Simulation summary

Calculations on Hf2InN [#194] ((11-20) in-plane biaxial strain of +2%) with HSE06 hybrid DFT (remark: without LO-TO splitting) yield a highest phonon wavenumber at q = 0 (without LO–TO splitting) of 541 cm^-1.
Calculations on Ta6NiPt [#200] with MACE-MPA-0 (machine-learned potential) yield an enthalpy of formation of -0.25 eV/atom.
With SOGGA11, we obtain for Cs2CuAuBr6 [#139] a V/N of 53.5 Å3/atom.
With HSE06 hybrid DFT, we obtain for InAl2GaBAs5 [#8] ((001) in-plane biaxial strain of +3%) a theoretical minimum vertical band gap of 1.252 eV, a strain energy per atom of 15.99 meV atom⁻¹ and a mean in-plane stress (negative in compression) of 3.788 GPa.